TlRe3Se4Cl2 (P-1, No. 2), vacant Re site, site 2i at 0.28 0.42 0.02 by r2SCAN+rVV10 with HSE06 band edges -> (−2/−1) double acceptor level above the valence band 1.59 eV, (−2/−1) double acceptor level below the conduction band 0.59 eV, (−3/−2) triple acceptor level above the valence band 2.13 eV, (−3/−2) triple acceptor level below the conduction band 0.06 eV
LaRhIn2(1 1 2) slab (Cmcm, No. 63), terminated by In over Rh by r2SCAN -> outward relaxation of surface In atoms relative to the slab center 0.06 Å
AsTeSe (C2/m), (51-2) surface, ending in As (out of AsTeSe) over TeSe (out of AsTeSe) and AsTeSe, from the bulk band edges by r2SCAN+rVV10 -> valence band maximum below the vacuum level 4.61 eV
LaBiO4 (C2/c, No. 15), La-site Zr, in equilibrium with the phases into which the crystal would decompose by r2SCAN with HSE06 band edges -> E_form (E_F at midgap) 0.63 eV
YSbS3 (P2_1/m, No. 11), vacant Sb site by r2SCAN+rVV10 with HSE06 band edges -> ZPL position for hole capture by a center of charge 0 1.01 eV, Franck-Condon shift d_FC for capture of a hole by a center of charge 0 0.80 eV, avg. phonon energy (h⁺ capture at q = 0) 13 meV, lower bound on the Huang–Rhys factor S for hole capture in charge state 0 62.2, crossing-point barrier for nonradiative multiphonon hole capture by the center in charge state 0 0.01 eV
YCo5Si3 (P6_3/m, No. 176) by r2SCAN -> formation energy from the elements -0.49 eV atom⁻¹
Y2ScN3 (P-3m1, No. 164), Sc-site Zr, in the growth that favours it most by r2SCAN with HSE06 band edges (remark: further charges may be stable; Its formation energy is below zero at every Fermi level, so either the crystal takes up this defect in bulk, or a competing phase that would limit it isn't listed) -> E_form (E_F at midgap) -1.12 eV
zinc-blende gallium arsenide (F-43m, No. 216), As-site Te adjacent to As-site O by r2SCAN (remark: the host may rearrange around O_As–Te_As(0)) -> metastable (0/+1) donor level above the valence band -0.06 eV
KNaNdTaO5 (P4/nmm), O vacancy, site 8j at 0.02 0.02 0.67 by r2SCAN with HSE06 band edges (remark: further charges may be stable) -> ZPL position for hole capture by a center of charge +1 3.62 eV, Franck-Condon shift d_FC for capture of a hole by a center of charge +1 1.83 eV, avg. phonon energy (h⁺ capture at q = +1) 42 meV, lower bound on the Huang–Rhys factor S for hole capture in charge state +1 43.2, crossing-point barrier for nonradiative multiphonon hole capture by the center in charge state +1 0.44 eV, peak photon energy emitted if hole capture by the +1 charge state is radiative 1.79 eV
bixbyite indium oxide (Ia-3, No. 206), interstitial F adjacent to In-site Mg by PBE0 (remark: Mg_In–F_i(0) can rearrange into a lower defect; Mg_In–F_i can rearrange into a lower defect; F_i can rearrange into a lower defect) -> pair binding energy (Mg_In[0] + F_i[0] -> (Mg_In–F_i)[0], positive means attraction) 0.33 eV
NbSiSe (P4/nmm, No. 129) by r2SCAN+rVV10 -> single-layer strain on separation from the parent crystal 0.0 %, basal spacing of the crystal 9.42 Å, minimum interlayer atom–atom distance 3.85 Å
bismuth copper oxyselenide (BiCuOSe) (P4/nmm, No. 129), O-site F by HSE06 -> (0/+1) donor level above the valence band 1.13 eV, (0/+1) donor level below the conduction band 0.00 eV
Cu2MgGeTe4(0 0 1) slab (I-42m, No. 121), terminated by a half-occupied layer of Cu over 2 Te, from the bulk band edges by HSE06 -> electron affinity 4.15 eV
polar orthorhombic hafnium oxide (Pca2_1, No. 29), vacant Hf site adjacent to Hf-site Ti by HSE06 (remark: Ti_Hf–v_Hf(-4) may not be converged; Ti_Hf–v_Hf can rearrange into a lower defect) -> (−4/−2) transition level above the valence band 1.97 eV, (−4/−2) transition level below the conduction band 4.12 eV
Aurivillius-phase barium bismuth tantalate(0 0 1) slab (I4/mmm, No. 139), terminated by 2 O over Ta, from the bulk band edges by HSE06 -> valence band maximum below the vacuum level 7.36 eV
scandium monoxide (ScO) (Pmmn, No. 59), (0 0 1) surface plane, terminated by O over Sc by r2SCAN -> outward relaxation of surface O atoms relative to the slab center -0.18 Å
Sr2ZnSbP (P2_1/m, No. 11), Sb-site O, in the growth that favours it most by r2SCAN+rVV10 with HSE06 band edges -> E_form at the VBM (q = +1) 3.20 eV, E_form at the VBM (q = 0) 3.60 eV, E_form at the VBM (q = -1) 3.80 eV
bismuth telluride (Bi2Te3) (C2/m, No. 12), Bi-site Zr, site 4i at 0.23 0 0.69 by r2SCAN+rVV10 with HSE06 band edges -> (0/+1) donor level above the valence band 0.54 eV, (0/+1) donor level below the conduction band 0.00 eV
α-YSF (P4/nmm), Zr on Y's site by r2SCAN with HSE06 band edges (remark: further charges may be stable) -> (0/+1) donor level above the valence band 2.17 eV, (0/+1) donor level below the conduction band 0.11 eV
lithium aluminum nitride (Li3AlN2) (Ia-3, No. 206), Li-site Fe, in the growth that favours it most by r2SCAN with HSE06 band edges -> E_form at the VBM (q = +3) -1.45 eV, E_form at the VBM (q = +2) -1.70 eV, E_form at the VBM (q = +1) -0.25 eV, E_form at the VBM (q = 0) 2.71 eV, E_form at the VBM (q = -1) 7.10 eV
scandium vanadate (ScVO4) (Cmcm, No. 63), O-site Cl, site 8f at 0 0.24 0.04 by r2SCAN with HSE06 band edges (remark: further charges may be stable) -> (0/+1) donor level above the valence band 3.27 eV, (0/+1) donor level below the conduction band 1.36 eV
YZnPO (R-3m, No. 166), P-site S, in the growth that favours it most by r2SCAN with HSE06 band edges (remark: further charges may be stable) -> E_form (E_F at midgap) 1.20 eV
NdFe3(BO3)4 (R32), (11-23) surface, ending in 2 O over B, half a plane of Fe, O, half a plane of O, Fe, half a plane of B, O, half a plane of O and O, from the bulk band edges by HSE06 (remark: 4f levels left out) -> valence band maximum below the vacuum level 7.86 eV
Ca2TiO4(1 1 0) slab (Pnma, No. 62), terminated by 2 O over TiO, from the bulk band edges by r2SCAN -> electron affinity 2.35 eV
IrMoO6 (P2_1/c, No. 14), neutral vacant O site, site 4e at 0.18 0.21 0.47, O-rich by r2SCAN -> energy of formation 1.47 eV
FeMo2S4(0 0 1) slab (C2/c, No. 15), terminated by a half-occupied layer of Fe over S, from the bulk band edges by HSE06 -> valence band maximum below the vacuum level 3.98 eV
Ba3Pt4Al4 (Cmcm), (100) surface, ending in Ba over Pt by r2SCAN -> outward relaxation of surface Ba atoms relative to the slab center -0.18 Å
half-Heusler ScAuSn (F-43m, No. 216), Sc-site Cr, in the growth that favours it most by r2SCAN with HSE06 band edges -> E_form at the VBM (q = +1) 1.07 eV, E_form at the VBM (q = 0) 0.84 eV, E_form at the VBM (q = -1) 0.90 eV
Zr2Te4O11Cl2 (P-1, No. 2) by HSE06 -> computed electronic band gap of a single layer 4.84 eV
MgZnS2 (P-4m2, No. 115), interstitial H, in the growth that favours it most by r2SCAN with HSE06 band edges -> E_form (E_F at midgap) 1.79 eV
MgSi2B12(1 0 0) slab (Pnma, No. 62), terminated by Mg over 2 Si, from the bulk band edges by HSE06 -> electron affinity 2.97 eV
rutile titanium dioxide, interstitial H, in the growth that favours it most by r2SCAN with HSE06 band edges (remark: further charges may be stable) -> E_form at the VBM (q = +1) -1.84 eV, E_form at the VBM (q = 0) 1.38 eV